HfZrO4 in Pc, Sc on Hf's site next to Y on Zr's site, polar orthorhombic phase, Hf and Zr in alternate (001) planes, charge -1, spin 1/2, about C1 symmetry, nucleus: Sc with 7 O at 2.11 to 2.33 Å, part of the defect, 2.12 Å from the atom with the most spin
functional: PBEsol on HSE06 geometries
remark: this charge is never the stable one
net unpaired spin inside the atomic Voronoi polyhedron: -0.010 electrons

baddeleyite-type HfO₂, barium–vacancy complex (Ba_Hf–v_O), charge -1, spin 1/2, on the O site with 3 Hf at a mean 2.08 Å, about C1 symmetry, nucleus: Hf with 6 O at 1.99 to 2.24 Å, 3.59 Å from the atom with the most spin
functional: r2SCAN on HSE06 geometries
net unpaired spin inside the atomic Voronoi polyhedron: 0.212 electrons

3C-SiC, zinc dopant on a silicon site (Zn_Si), 3C polytype, charge -1, spin 1/2, about C3v symmetry, nucleus: Si with 4 C at 1.84 to 1.90 Å, 4.93 Å from the atom with the most spin, mean of 3 alike
functional: r2SCAN on HSE06 geometries
net unpaired spin inside the atomic Voronoi polyhedron: 0.008 electrons

HfSiO4 in I41/amd, N on O's site next to Ti on Hf's site, charge 0, spin 1/2, about Cs symmetry, nucleus: O with 1 Si at 1.63 Å and 2 Hf at 2.11 to 2.28 Å, 2.86 Å from the atom with the most spin, mean of 2 alike
functional: r2SCAN on HSE06 geometries
net unpaired spin inside the atomic Voronoi polyhedron: 0.020 electrons